Relaxed structures from a DFT study of interstitial B near the interface of Si4O5N2 on Si(001)

They can include metastable forms and reference structures, such as a clean host or a free molecule. Learned potentials proposed many of the starting structures, and made any amorphous part.

A periodic cell (BH6N22O54Si154, charge +2, net moment 1 μB), relaxed in r2SCAN:
237
Lattice="11.5491 0 0 0 11.5491 0 -0.5436 -0.5228 28.8671" pbc="T T T"
O 11.176 7.372 0.196
B 2.677 6.71 0.296
O 3.256 11.293 0.32
O 0.362 11.379 0.259
Si 9.34 3.839 0.55
Si 10.271 11.464 0.479
Si 2.244 3.528 0.633
O 5.539 6.042 0.641
Si 4.533 7.321 0.552
Si 4.905 11.222 0.607
Si 5.24 3.273 0.83
Si 1.24 7.724 0.906
Si 9.514 7.487 1.05
Si 1.797 11.368 1.092
Si 9.553 1.804 1.824
O 4.998 8.017 1.946
Si 1.93 5.504 2.021
Si 9.5 9.63 1.969
Si 5.469 1.425 2.122
Si 5.609 5.204 2.075
Si 1.833 1.823 2.23
Si 9.455 5.515 2.216
Si 5.347 9.595 2.263
Si 1.597 9.471 2.409
Si 7.564 1.695 3.256
Si 7.487 9.574 3.325
Si 11.347 1.891 3.412
Si 11.477 5.61 3.414
Si 3.744 5.577 3.518
Si 7.481 5.576 3.465
Si 3.689 1.717 3.622
Si 11.197 9.549 3.615
Si 3.548 9.543 3.739
Si 7.488 7.592 4.721
Si 7.525 3.61 4.753
Si 11.338 7.533 4.831
Si 7.522 11.425 4.774
Si 11.296 -0.024 4.852
Si 3.707 3.683 4.907
Si 11.403 3.739 4.854
Si 3.671 7.512 4.894
Si 3.55 11.441 5.043
Si 9.392 -0.1 6.206
Si 1.759 3.693 6.239
Si 5.647 3.665 6.21
Si 9.434 3.7 6.169
Si 1.716 7.54 6.209
Si 9.391 7.535 6.154
Si 5.62 7.556 6.19
Si 5.599 11.4 6.188
Si 1.616 -0.092 6.293
Si 9.404 5.627 7.548
Si 9.431 9.483 7.521
Si 1.707 1.803 7.636
Si 5.604 1.75 7.573
Si 9.427 1.797 7.582
Si 1.726 5.63 7.59
Si 5.629 5.62 7.551
Si 1.696 9.482 7.556
Si 5.603 9.481 7.555
Si 3.671 1.756 8.925
Si 7.506 1.763 8.942
Si 3.685 5.635 8.919
Si 7.514 5.632 8.949
Si 11.337 5.63 8.934
Si 3.642 9.499 8.881
Si 7.522 9.494 8.914
Si 11.341 9.489 8.916
Si 11.341 1.778 8.968
Si -0.179 -0.16 10.32
Si 3.655 -0.162 10.291
Si 7.517 -0.153 10.319
Si -0.195 3.696 10.3
Si 3.672 3.681 10.264
Si 7.497 3.685 10.275
Si -0.185 7.585 10.277
Si 3.652 7.595 10.259
Si 7.518 7.584 10.278
Si 9.415 3.643 11.619
Si 1.756 3.658 11.638
Si 5.583 3.69 11.636
Si 9.449 7.609 11.63
Si 5.577 7.663 11.616
Si 1.757 -0.169 11.694
Si 5.563 -0.157 11.668
Si 9.447 -0.153 11.683
Si 1.739 7.564 11.658
Si 9.469 5.614 12.838
Si 5.523 5.698 12.852
Si 5.557 1.765 13.02
Si 1.75 5.59 12.959
Si 1.744 1.756 13.063
Si 9.438 1.759 13.055
Si 1.803 9.463 13.083
Si 5.611 9.526 13.113
Si 9.442 9.496 13.073
Si 7.509 5.777 14.052
Si -0.223 5.439 14.249
Si 3.684 5.676 14.319
Si -0.19 1.706 14.446
Si 7.479 1.722 14.389
Si 3.67 1.811 14.447
Si -0.159 9.422 14.401
Si 3.712 9.462 14.534
Si 7.553 9.627 14.519
Si 7.317 3.857 15.286
Si -0.123 7.364 15.524
Si 7.522 7.552 15.593
Si 3.612 3.807 15.75
Si -0.178 -0.24 15.812
Si 3.74 -0.102 15.826
Si -0.258 3.615 15.829
Si 3.734 7.478 15.878
Si 7.623 -0.016 16.061
Si 9.066 3.857 16.753
Si 5.623 4.446 16.815
Si 9.486 7.084 16.78
Si 1.683 6.884 16.935
Si 1.752 0.174 17.035
H 1.724 1.673 17.031
Si 5.779 6.802 16.964
Si 1.706 4.373 17.076
Si 5.587 -0.045 17.328
N 9.288 5.426 17.406
Si 9.689 -0.045 17.487
O 8.307 2.757 17.777
O 1.369 7.854 18.226
O 5.377 10.106 18.222
N 5.658 1.342 18.437
O 6.051 3.951 18.354
N 9.772 7.63 18.415
O 10.254 1.114 18.532
O 6.284 6.973 18.518
O 9.469 10.229 18.465
Si 6.909 2.593 18.618
O 1.991 3.703 18.551
Si 9.704 6.001 18.949
Si 1.859 -0.058 19.372
O 11.141 5.437 19.445
Si 9.388 8.931 19.43
N 3.573 -0.11 19.624
O 3.426 8.66 19.561
Si 4.441 9.931 19.567
Si 1.817 8.373 19.687
Si 4.551 1.316 19.806
Si 7.139 7.053 19.899
Si 10.882 1.319 20.037
N 1.059 1.482 19.953
Si 1.936 3.033 20.035
N 7.805 8.653 20.029
O 7.421 2.307 20.115
N 8.488 5.911 20.124
N 1.195 9.987 20.055
N 3.498 2.524 20.579
O 1.366 7.096 20.67
O 7.57 -0.314 20.824
Si 0.457 5.697 20.803
O 10.38 9.02 20.764
O 5.422 9.692 20.831
O 10.616 -0.007 20.916
O 10.158 2.504 20.882
O 1.334 4.291 20.971
H 6.153 6.818 20.954
Si 7.027 9.733 21.09
Si 7.064 1.175 21.247
Si -0.094 10.189 21.18
N 5.382 1.154 21.356
Si 9.029 5.634 21.725
N 10.761 5.872 22.014
H 2.905 0.537 22.099
Si 3.897 1.616 22.086
O 8.647 4.151 22.238
Si 9.274 2.665 22.255
O 8.02 1.646 22.463
O 8.141 6.685 22.579
O 7.342 9.259 22.625
O 0.553 10.354 22.671
Si 7.271 7.804 23.334
O 5.689 7.403 23.39
O 10.217 2.437 23.542
H 1.309 4.737 23.632
O 3.979 2.039 23.664
Si 10.994 6.152 23.696
O 10.832 7.729 24.098
Si 1.044 10.878 24.149
N 0.906 5.439 24.24
O 3.28 8.07 24.344
O 2.549 -0.083 24.364
H 7.189 4.326 24.385
O 9.707 5.52 24.483
O 0.081 0.531 24.629
Si 4.754 7.486 24.703
Si 3.622 1.012 24.913
Si 10.504 1.643 24.911
N 7.88 7.73 24.947
N 0.93 9.474 25.121
N 7.191 4.925 25.2
Si 8.447 6.077 25.331
Si 10.956 8.765 25.34
O 4.946 0.222 25.409
O 4.661 6.003 25.399
O 9.208 0.906 25.548
Si 2.236 8.471 25.537
O 9.822 9.903 25.463
Si 1.411 5.502 25.88
N 5.416 8.578 25.858
O 11 2.739 25.982
N 7.286 10.531 26.024
Si 7.093 8.815 26.051
O 3.102 1.893 26.171
Si 5.806 5.129 26.177
O 1.834 7.032 26.18
Si 8.905 11.018 26.221
O 2.52 4.394 26.281
Si 5.938 -0.116 26.657
O 2.981 9.297 26.698
N 5.149 3.668 26.806
O 10.968 7.946 26.751
N 0.041 5.223 26.918
Si 3.454 3.264 26.988
N 8.969 6.17 26.979
Si 4.483 9.039 27.205
O 6.493 1.263 27.313
Si -0.362 3.596 27.317
Si 10.572 6.503 27.343
O 6.404 6.038 27.405
O 7.52 8.391 27.578
O 9.196 -0.484 27.825
Si 6.122 2.729 27.927
N 5.098 10.505 27.892
Si 7.714 6.813 27.95
O 0.782 2.851 28.172
H 2.069 5.404 28.292
O 4.446 7.849 28.285
O 7.496 3.422 28.436
O 9.968 3.635 28.355
N 3.242 3.003 28.727

A periodic cell (BH6N22O54Si154, charge +1), relaxed in r2SCAN:
237
Lattice="11.5491 0 0 0 11.5491 0 -0.5436 -0.5228 28.8671" pbc="T T T"
O 10.881 7.171 0.182
O 0.43 11.365 0.29
O 3.337 11.355 0.352
Si 5.787 6.636 0.471
Si 10.338 11.427 0.505
Si 9.324 3.836 0.572
Si 4.982 11.28 0.617
Si 2.177 3.633 0.673
Si 5.194 3.298 0.839
Si 1.982 7.796 0.857
Si 9.524 7.462 1.108
O 6.169 8.069 1.117
Si 1.871 11.405 1.134
Si 9.594 1.783 1.818
Si 1.797 5.657 1.92
Si 5.731 9.462 1.971
Si 9.648 9.597 2.005
Si 5.515 1.464 2.137
Si 1.856 1.878 2.234
Si 5.704 5.148 2.18
Si 9.438 5.482 2.258
Si 1.876 9.484 2.408
Si 7.623 1.675 3.27
Si 7.653 9.559 3.349
Si 11.385 1.848 3.423
Si 3.699 5.57 3.392
Si 11.48 5.561 3.426
Si 3.887 9.389 3.54
Si 3.725 1.684 3.618
Si 7.547 5.482 3.579
Si 11.416 9.461 3.562
Si 7.563 7.559 4.736
Si 7.587 3.533 4.832
Si 3.766 7.452 4.839
Si 11.408 7.482 4.824
Si 7.612 11.403 4.787
Si 11.414 11.443 4.806
Si 3.746 3.679 4.85
Si 11.433 3.693 4.859
Si 3.76 11.303 4.912
Si 5.668 3.64 6.21
Si 9.501 3.644 6.213
Si 1.813 3.656 6.211
Si 1.8 7.492 6.169
Si 5.686 7.51 6.184
Si 9.469 7.498 6.16
Si 1.785 11.357 6.179
Si 5.699 11.377 6.196
Si 9.51 11.397 6.181
Si 1.764 9.434 7.516
Si 5.655 9.444 7.543
Si 9.486 9.447 7.518
Si 1.812 1.718 7.552
Si 5.65 1.723 7.572
Si 9.508 1.729 7.586
Si 1.797 5.591 7.568
Si 5.688 5.587 7.556
Si 9.465 5.591 7.557
Si -0.105 1.713 8.926
Si 3.721 1.713 8.917
Si 7.566 1.726 8.928
Si -0.143 5.595 8.923
Si 3.737 5.599 8.918
Si -0.139 9.449 8.892
Si 3.689 9.46 8.868
Si 7.572 9.456 8.907
Si 7.57 5.597 8.954
Si -0.128 3.642 10.267
Si 3.716 3.641 10.257
Si 7.549 3.645 10.271
Si -0.136 7.553 10.267
Si 3.692 7.564 10.255
Si 7.559 7.553 10.281
Si -0.127 11.346 10.307
Si 3.689 11.345 10.283
Si 7.549 11.36 10.312
Si 1.8 3.625 11.632
Si 9.475 3.605 11.595
Si 5.625 3.655 11.628
Si 5.61 7.632 11.612
Si 9.494 7.579 11.621
Si 1.796 -0.205 11.693
Si 5.592 -0.188 11.661
Si 9.487 -0.183 11.668
Si 1.777 7.531 11.656
Si 9.504 5.58 12.825
Si 5.555 5.666 12.848
Si 5.58 1.731 13.016
Si 9.463 1.732 13.046
Si 1.772 5.556 12.959
Si 1.764 1.727 13.061
Si 1.823 9.432 13.085
Si 5.633 9.498 13.112
Si 9.469 9.47 13.068
Si 7.538 5.745 14.034
Si -0.202 5.414 14.246
Si 3.707 5.647 14.309
Si -0.173 1.687 14.44
Si 7.496 1.702 14.377
Si 3.689 1.79 14.438
Si -0.139 9.397 14.401
Si 3.728 9.438 14.531
Si 7.573 9.603 14.512
Si 7.335 3.835 15.286
Si -0.128 7.339 15.53
Si 7.534 7.523 15.582
Si -0.185 -0.257 15.81
Si 3.737 -0.12 15.82
Si -0.266 3.593 15.836
Si 3.614 3.785 15.752
Si 3.734 7.452 15.872
Si 7.618 -0.034 16.059
Si 9.062 3.839 16.76
Si 5.625 4.427 16.798
Si 9.48 7.062 16.78
Si 5.777 6.78 16.941
Si 1.681 6.858 16.928
Si 1.745 0.169 17.022
H 1.734 1.668 17.028
Si 1.697 4.356 17.062
Si 5.572 -0.057 17.323
N 9.267 5.409 17.428
Si 9.67 -0.052 17.472
O 8.294 2.742 17.792
O 1.354 7.809 18.238
O 5.34 10.1 18.229
N 5.638 1.329 18.445
O 6.035 3.941 18.35
N 9.737 7.622 18.423
O 10.228 1.113 18.523
O 6.258 6.968 18.507
O 9.449 10.229 18.466
Si 6.89 2.585 18.617
O 1.952 3.714 18.561
Si 9.658 5.998 18.963
Si 1.818 -0.054 19.356
Si 9.354 8.931 19.424
O 11.082 5.428 19.489
N 3.532 -0.107 19.63
O 3.379 8.66 19.581
Si 4.393 9.932 19.564
Si 1.77 8.364 19.69
Si 4.516 1.315 19.8
Si 7.097 7.066 19.889
Si 10.836 1.325 20.031
N 1.015 1.486 19.957
Si 1.891 3.039 20.036
N 7.766 8.663 20.026
N 1.145 9.985 20.034
O 7.387 2.309 20.125
N 8.44 5.929 20.146
N 3.455 2.527 20.571
O 1.304 7.103 20.7
O 7.524 -0.311 20.833
Si 0.401 5.696 20.836
O 10.336 9.02 20.769
O 5.372 9.696 20.832
O 10.557 -0.007 20.897
O 10.114 2.502 20.898
H 6.106 6.849 20.947
O 1.292 4.296 20.99
Si 6.975 9.737 21.078
Si -0.14 10.199 21.158
Si 7.018 1.18 21.251
N 5.338 1.166 21.362
Si 8.962 5.639 21.746
H 2.879 0.531 22.103
Si 3.845 1.631 22.073
N 10.698 5.86 22.059
O 8.578 4.152 22.245
Si 9.217 2.671 22.262
O 7.97 1.643 22.474
O 8.051 6.665 22.626
O 7.254 9.253 22.62
O 0.522 10.406 22.637
Si 7.179 7.812 23.342
O 5.597 7.392 23.441
O 3.887 2.103 23.642
O 10.136 2.473 23.571
H 1.38 5.043 23.696
Si 10.887 6.195 23.736
O 10.643 7.784 24.032
Si 0.955 10.916 24.131
N 0.821 5.58 24.348
O 3.173 8.047 24.33
O 2.447 -0.006 24.373
O 9.604 5.561 24.549
O -0.017 0.549 24.622
H 6.989 4.373 24.605
Si 4.662 7.558 24.743
Si 3.532 1.091 24.903
Si 10.458 1.698 24.942
N 7.762 7.793 24.965
N 0.789 9.473 25.051
Si 10.816 8.774 25.306
O 4.891 0.328 25.37
N 7.057 5.039 25.366
Si 8.346 6.165 25.372
O 9.727 9.948 25.436
Si 2.126 8.55 25.491
O 9.185 0.977 25.649
O 4.583 6.139 25.581
N 5.301 8.686 25.873
O 11.026 2.808 25.96
Si 1.332 5.623 25.994
N 7.241 10.607 26.026
Si 6.989 8.901 26.058
O 3.039 1.995 26.16
Si 5.667 5.199 26.317
O 1.827 7.156 26.307
Si 8.875 11.06 26.261
O 2.451 4.513 26.383
O 2.882 9.635 26.41
Si 5.912 0.008 26.605
O 10.81 7.905 26.678
N 5.064 3.737 26.887
Si 3.355 3.333 27.05
N -0.021 5.284 27.008
N 8.796 6.225 27.007
Si 4.292 9.333 27.097
O 6.511 1.379 27.227
Si -0.392 3.628 27.334
Si 10.425 6.514 27.435
O 7.36 8.444 27.585
O 6.214 6.051 27.839
N 5.046 10.677 27.83
O 9.215 11.001 27.851
Si 6.08 2.762 27.962
Si 7.703 6.944 28.084
O 0.739 2.872 28.193
O 9.867 3.581 28.274
O 3.857 8.308 28.265
O 7.417 3.476 28.528
O 3.777 6.032 28.634
H 0.6 7.795 28.636
B 3.146 7.254 28.721
N 3.186 3.047 28.769

A periodic cell (BH6N22O54Si154, net moment 1 μB), relaxed in r2SCAN:
237
Lattice="11.5491 0 0 0 11.5491 0 -0.5436 -0.5228 28.8671" pbc="T T T"
O 10.96 7.225 0.098
O 0.406 11.35 0.315
O 3.288 11.389 0.382
Si 9.318 3.768 0.537
N 3.542 3.405 0.577
O 5.156 5.974 0.638
Si 10.31 11.4 0.569
Si 4.577 7.488 0.668
Si 4.937 11.246 0.67
Si 5.231 3.276 1.015
Si 9.53 7.412 0.976
Si 2.279 7.545 1.049
Si 1.83 11.321 1.171
Si 1.982 3.566 1.352
O 5.553 8.052 1.84
Si 9.548 1.752 1.866
Si 9.576 9.533 1.98
Si 5.496 5.261 2.132
Si 5.524 1.401 2.225
Si 9.387 5.48 2.193
Si 1.714 5.642 2.302
Si 5.533 9.637 2.312
Si 1.822 9.385 2.417
Si 1.691 1.65 2.519
Si 7.598 1.682 3.342
Si 7.627 9.618 3.407
Si 7.43 5.602 3.451
Si 11.213 1.772 3.592
Si 3.674 5.58 3.618
Si 11.295 5.572 3.566
Si 11.334 9.42 3.562
Si 3.704 1.704 3.709
Si 3.697 9.548 3.776
Si 7.493 3.638 4.775
Si 7.513 7.598 4.752
Si 11.34 3.679 4.948
Si 11.31 7.505 4.919
Si 7.597 11.431 4.87
Si 11.309 11.367 4.905
Si 3.69 3.673 4.984
Si 3.704 7.53 4.968
Si 3.652 11.415 5.113
Si 9.383 3.684 6.239
Si 1.723 7.522 6.249
Si 9.377 7.536 6.232
Si 5.658 7.55 6.243
Si 1.728 3.668 6.292
Si 5.646 3.661 6.264
Si 1.665 11.406 6.303
Si 5.669 11.391 6.271
Si 9.442 11.38 6.299
Si 5.628 1.746 7.624
Si 1.716 1.759 7.65
Si 9.437 1.766 7.623
Si 1.734 5.613 7.625
Si 5.642 5.613 7.594
Si 9.402 5.615 7.601
Si 9.414 9.448 7.618
Si 1.705 9.457 7.59
Si 5.628 9.464 7.611
Si 3.677 1.736 8.945
Si 3.648 9.476 8.911
Si 7.524 1.74 8.989
Si 11.357 1.76 8.994
Si 3.691 5.622 8.951
Si 7.518 5.619 8.999
Si 11.345 5.618 8.968
Si 7.518 9.472 8.996
Si 11.355 9.471 8.959
Si 3.656 -0.181 10.31
Si -0.178 3.68 10.323
Si 3.682 3.661 10.283
Si 7.511 3.666 10.309
Si -0.176 7.571 10.313
Si 3.655 7.582 10.291
Si 7.518 7.561 10.338
Si -0.179 -0.171 10.352
Si 7.512 -0.167 10.374
Si 9.432 3.633 11.637
Si 5.569 7.647 11.647
Si 1.763 -0.179 11.71
Si 5.55 -0.169 11.693
Si 9.452 -0.161 11.714
Si 1.77 3.644 11.654
Si 5.589 3.671 11.653
Si 1.745 7.548 11.684
Si 9.461 7.597 11.659
Si 9.476 5.603 12.857
Si 5.526 5.679 12.865
Si 5.554 1.748 13.037
Si 1.756 5.573 12.976
Si 1.748 1.746 13.077
Si 9.441 1.756 13.074
Si 1.798 9.456 13.096
Si 5.609 9.516 13.132
Si 9.447 9.486 13.094
Si 7.508 5.769 14.047
Si -0.214 5.432 14.251
Si 3.69 5.655 14.323
Si -0.184 1.706 14.448
Si 7.476 1.715 14.388
Si -0.157 9.423 14.416
Si 3.673 1.805 14.455
Si 3.705 9.45 14.537
Si 7.555 9.618 14.523
Si 7.318 3.85 15.278
Si -0.131 7.36 15.522
Si 7.514 7.544 15.591
Si -0.189 -0.23 15.823
Si 3.737 -0.114 15.819
Si -0.256 3.612 15.828
Si 3.615 3.796 15.765
Si 3.725 7.465 15.868
Si 7.639 -0.025 16.051
Si 9.075 3.854 16.711
Si 5.629 4.44 16.806
Si 9.476 7.077 16.753
Si 5.761 6.792 16.938
Si 1.679 6.874 16.912
Si 1.75 0.185 17.017
H 1.741 1.684 17.036
Si 1.697 4.376 17.053
Si 5.603 -0.059 17.279
N 9.264 5.421 17.383
Si 9.683 -0.029 17.494
O 8.332 2.746 17.743
O 1.374 7.858 18.203
O 5.395 10.107 18.206
N 5.679 1.352 18.366
O 6.076 3.955 18.352
N 9.757 7.615 18.399
O 1.962 3.717 18.542
O 6.234 6.987 18.504
O 9.477 10.227 18.458
O 10.231 1.117 18.575
Si 6.937 2.594 18.574
Si 9.67 5.986 18.918
Si 1.85 -0.051 19.339
O 11.108 5.412 19.413
Si 9.378 8.918 19.399
Si 4.443 9.941 19.536
N 3.573 -0.101 19.57
O 3.427 8.668 19.555
Si 4.563 1.326 19.706
Si 1.816 8.376 19.659
Si 7.105 7.055 19.867
N 1.053 1.485 19.959
Si 1.923 3.04 20.013
N 7.792 8.648 20
N 1.192 9.988 20.024
Si 10.878 1.316 20.069
O 7.467 2.301 20.069
N 8.437 5.894 20.087
N 3.506 2.529 20.508
O 1.348 7.095 20.639
O 10.371 9.001 20.731
O 7.603 -0.312 20.783
Si 0.422 5.704 20.761
O 5.422 9.717 20.808
O 10.617 -0.023 20.93
H 6.124 6.835 20.93
O 10.193 2.485 20.976
O 1.311 4.302 20.958
Si 7.031 9.746 21.049
Si -0.103 10.162 21.143
N 5.407 1.145 21.241
Si 7.09 1.178 21.192
Si 8.973 5.641 21.687
N 10.696 5.932 21.936
H 2.908 0.525 22.001
Si 3.924 1.58 21.967
O 8.636 4.156 22.239
Si 9.269 2.673 22.32
O 8.009 1.646 22.448
O 8.075 6.693 22.541
O 7.353 9.294 22.588
O 0.546 10.28 22.631
Si 7.245 7.846 23.304
O 5.649 7.497 23.357
O 4.106 1.934 23.539
H 1.279 5.026 23.517
Si 10.894 6.316 23.593
O 10.147 2.49 23.673
O 10.68 7.894 23.95
N 0.818 5.683 24.134
Si 1.033 10.832 24.087
O 2.569 -0.184 24.218
H 7.082 4.44 24.261
O 3.248 8.132 24.343
O 9.674 5.615 24.417
O 0.095 0.523 24.53
Si 3.66 0.9 24.742
Si 4.733 7.566 24.685
N 7.842 7.777 24.915
Si 10.573 1.638 24.979
N 7.14 4.977 25.115
N 0.884 9.47 25.109
Si 8.402 6.115 25.282
Si 10.89 8.779 25.3
O 4.925 0.138 25.386
O 4.656 6.08 25.357
Si 2.206 8.506 25.55
O 9.801 9.942 25.509
O 9.296 0.94 25.694
O 2.517 4.487 25.73
O 3.048 1.9 25.837
Si 1.342 5.596 25.753
N 5.393 8.644 25.851
O -0.289 2.626 26.08
Si 5.777 5.174 26.123
Si 7.078 8.848 26.052
N 7.29 10.575 26.082
O 1.848 7.063 26.206
Si 8.916 11.04 26.32
Si 3.378 3.348 26.507
O 10.909 7.839 26.611
Si 5.9 -0.109 26.679
N 5.083 3.699 26.683
O 2.952 9.368 26.685
N 0.069 5.21 26.9
N 8.897 6.112 26.91
Si 4.448 9.077 27.207
O 6.333 1.313 27.314
Si -0.264 3.596 27.363
O 6.333 5.993 27.421
Si 10.496 6.46 27.358
O 7.492 8.352 27.549
Si 5.974 2.787 27.93
Si 7.671 6.765 27.936
N 5.079 10.515 27.921
O 9.209 11.027 27.913
B 2.472 3.085 28.189
O 4.358 7.831 28.219
O 10.035 3.426 28.348
O 1.023 3.088 28.357
O 7.432 3.364 28.437
H 1.201 7.212 28.558

A periodic cell (BH6N22O54Si154, charge -1), relaxed in r2SCAN:
237
Lattice="11.5491 0 0 0 11.5491 0 -0.5436 -0.5228 28.8671" pbc="T T T"
O 10.95 7.232 0.095
O 0.408 11.351 0.294
O 3.279 11.392 0.368
Si 9.307 3.773 0.534
N 3.531 3.404 0.565
O 5.144 5.979 0.633
Si 10.313 11.41 0.569
Si 4.566 7.493 0.663
Si 4.927 11.255 0.674
Si 5.217 3.28 1.016
Si 9.522 7.422 0.981
Si 2.27 7.55 1.05
Si 1.824 11.325 1.165
Si 1.988 3.566 1.377
O 5.552 8.063 1.822
Si 9.545 1.757 1.859
Si 9.57 9.546 1.979
Si 5.485 5.265 2.13
Si 5.514 1.406 2.224
Si 9.378 5.485 2.19
Si 1.709 5.646 2.303
Si 5.53 9.645 2.309
Si 1.817 9.392 2.416
Si 1.685 1.647 2.522
Si 7.592 1.694 3.331
Si 7.42 5.609 3.446
Si 7.623 9.624 3.403
Si 11.206 1.771 3.589
Si 3.666 5.589 3.619
Si 11.286 5.578 3.559
Si 11.329 9.426 3.562
Si 3.697 1.712 3.71
Si 3.694 9.554 3.773
Si 7.48 3.645 4.774
Si 7.508 7.604 4.753
Si 11.331 3.683 4.942
Si 11.304 7.508 4.919
Si 7.594 11.441 4.864
Si 11.306 11.371 4.909
Si 3.68 3.682 4.986
Si 3.697 7.54 4.974
Si 3.653 11.42 5.114
Si 9.373 3.69 6.234
Si 9.372 7.54 6.233
Si 5.654 7.56 6.245
Si 1.717 3.676 6.291
Si 5.637 3.673 6.266
Si 1.716 7.53 6.252
Si 1.664 11.409 6.303
Si 5.668 11.399 6.271
Si 9.435 11.385 6.297
Si 1.71 1.766 7.646
Si 5.62 1.755 7.622
Si 9.43 1.772 7.618
Si 1.724 5.619 7.624
Si 5.632 5.62 7.591
Si 9.398 5.619 7.598
Si 1.703 9.462 7.592
Si 5.625 9.473 7.611
Si 9.408 9.454 7.615
Si 3.67 1.743 8.943
Si 3.644 9.482 8.914
Si 7.517 1.747 8.986
Si 11.349 1.766 8.99
Si 3.682 5.63 8.951
Si 7.51 5.626 8.995
Si 11.338 5.624 8.968
Si 7.514 9.479 8.997
Si 11.349 9.48 8.958
Si 3.649 -0.173 10.311
Si -0.182 3.686 10.323
Si 3.674 3.668 10.283
Si 7.504 3.674 10.307
Si -0.184 7.578 10.313
Si 3.648 7.587 10.296
Si 7.512 7.567 10.338
Si -0.188 -0.162 10.353
Si 7.505 -0.16 10.374
Si 9.425 3.64 11.635
Si 5.564 7.652 11.646
Si 1.754 -0.171 11.709
Si 5.543 -0.161 11.692
Si 9.444 -0.151 11.714
Si 1.763 3.65 11.654
Si 5.582 3.679 11.65
Si 1.737 7.557 11.681
Si 9.454 7.606 11.658
Si 9.47 5.611 12.854
Si 5.52 5.685 12.864
Si 5.546 1.756 13.034
Si 1.748 5.581 12.973
Si 1.742 1.753 13.077
Si 9.432 1.764 13.075
Si 1.789 9.463 13.091
Si 5.601 9.524 13.13
Si 9.437 9.494 13.094
Si 7.501 5.775 14.047
Si -0.221 5.441 14.252
Si 3.682 5.664 14.322
Si -0.192 1.715 14.45
Si 7.467 1.724 14.389
Si -0.164 9.431 14.415
Si 3.667 1.814 14.455
Si 3.695 9.457 14.534
Si 7.546 9.625 14.525
Si 7.308 3.858 15.281
Si -0.14 7.37 15.522
Si 7.504 7.55 15.59
Si -0.2 -0.222 15.822
Si 3.73 -0.106 15.818
Si -0.264 3.623 15.829
Si 3.606 3.804 15.765
Si 3.715 7.474 15.868
Si 7.631 -0.019 16.049
Si 9.068 3.863 16.71
Si 9.466 7.087 16.749
Si 5.62 4.45 16.806
Si 5.751 6.798 16.935
Si 1.67 6.881 16.908
Si 1.74 0.195 17.013
H 1.729 1.692 17.047
Si 1.688 4.389 17.049
Si 5.595 -0.052 17.275
N 9.255 5.431 17.383
Si 9.673 -0.02 17.489
O 8.325 2.76 17.752
O 1.365 7.866 18.203
O 5.388 10.117 18.212
N 5.67 1.359 18.368
O 6.063 3.963 18.356
N 9.748 7.625 18.4
O 1.952 3.73 18.542
O 6.222 6.997 18.505
O 9.469 10.239 18.463
O 10.22 1.125 18.577
Si 6.927 2.604 18.573
Si 9.66 5.996 18.915
Si 1.839 -0.042 19.333
O 11.097 5.42 19.414
Si 9.368 8.928 19.397
Si 4.433 9.95 19.537
N 3.562 -0.092 19.572
O 3.417 8.678 19.561
Si 4.553 1.334 19.703
Si 1.805 8.385 19.657
Si 7.095 7.065 19.863
N 1.043 1.495 19.959
Si 1.913 3.05 20.009
N 7.783 8.657 20
N 1.181 9.997 20.023
Si 10.868 1.325 20.067
O 7.454 2.311 20.071
N 8.427 5.904 20.086
N 3.496 2.538 20.507
O 1.338 7.105 20.64
O 10.36 9.011 20.733
O 7.592 -0.303 20.785
Si 0.412 5.713 20.76
O 5.412 9.726 20.811
O 10.609 -0.011 20.934
H 6.117 6.845 20.93
O 10.181 2.494 20.974
O 1.301 4.311 20.959
Si 7.02 9.754 21.048
Si -0.113 10.171 21.141
N 5.395 1.153 21.24
Si 7.078 1.187 21.191
Si 8.963 5.651 21.685
N 10.685 5.941 21.936
H 2.895 0.534 22
Si 3.912 1.587 21.965
O 8.625 4.166 22.237
Si 9.258 2.682 22.317
O 7.996 1.656 22.447
O 8.065 6.702 22.54
O 7.343 9.303 22.588
O 0.537 10.288 22.63
Si 7.234 7.855 23.303
O 5.639 7.506 23.354
O 4.095 1.942 23.536
H 1.266 5.033 23.515
Si 10.883 6.325 23.592
O 10.136 2.497 23.669
O 10.67 7.903 23.947
N 0.808 5.693 24.131
Si 1.023 10.842 24.086
O 2.558 -0.173 24.216
H 7.072 4.449 24.26
O 3.239 8.139 24.338
O 9.662 5.625 24.413
O 0.084 0.532 24.526
Si 3.651 0.91 24.742
Si 4.724 7.575 24.684
N 7.831 7.787 24.913
Si 10.562 1.647 24.977
N 7.129 4.987 25.113
N 0.874 9.478 25.106
Si 8.391 6.124 25.283
Si 10.88 8.788 25.299
O 4.915 0.145 25.382
O 4.648 6.088 25.353
Si 2.197 8.514 25.547
O 9.791 9.951 25.503
O 9.286 0.946 25.689
O 2.508 4.496 25.72
O 3.038 1.912 25.833
Si 1.331 5.604 25.752
N 5.383 8.654 25.848
O -0.3 2.639 26.071
Si 5.768 5.182 26.124
Si 7.067 8.857 26.051
N 7.281 10.584 26.079
O 1.839 7.071 26.2
Si 8.907 11.047 26.321
Si 3.366 3.36 26.508
O 10.899 7.846 26.607
Si 5.889 -0.102 26.679
N 5.072 3.709 26.68
O 2.944 9.38 26.677
N 0.058 5.219 26.894
N 8.887 6.124 26.907
Si 4.437 9.085 27.207
O 6.323 1.323 27.305
Si -0.273 3.603 27.363
O 6.326 6.005 27.417
Si 10.487 6.467 27.358
O 7.482 8.361 27.546
Si 5.962 2.793 27.933
Si 7.664 6.775 27.94
N 5.07 10.521 27.918
O 9.205 11.032 27.91
B 2.453 3.095 28.183
O 4.341 7.831 28.206
O 1.01 3.096 28.346
O 10.016 3.436 28.331
O 7.422 3.374 28.425
H 1.192 7.224 28.559
